DFT results

Crystal; Space group; Functional; Compression modulus [GPa]
Cr5O14Sr5; R-3m, no. 166; DFT-r2SCAN; 131